formula & system & theory & remark & vertical transition level εv(-1 → -2) above the orthorhombic Hf0.5Zr0.5O2 valence band maximum [eV] & ionic relaxation energy in charge state -2 after a vertical transition from charge state -1 [eV] & vertical transition level εv(-2 → -1) above the orthorhombic Hf0.5Zr0.5O2 valence band maximum [eV] & ionic relaxation energy in charge state -1 after a vertical transition from charge state -2 [eV] & mass-weighted displacement ΔQ between charge states -1 and -2 [amu^½ Å] \\
\hline
O interstitial defect in the vicinity of the orthorhombic Hf0.5Zr0.5O2(100)/a-Al2O3 interface & 0.6 Å into the orthorhombic Hf0.5Zr0.5O2 from interface 1, bonded to 1 Hf + 1 O + 1 Zr at charge 0, bonded to 2 Al + 1 Hf + 1 Zr at charge -2 & hybrid DFT (HSE06) & one site in one model; a metastable level; the defect moves or rebonds away from this site; its depth differs with its charge; this method missed its lab check; includes rebonding & 3.78 & 1.77 & 0.42 & 1.59 & 8.0 \\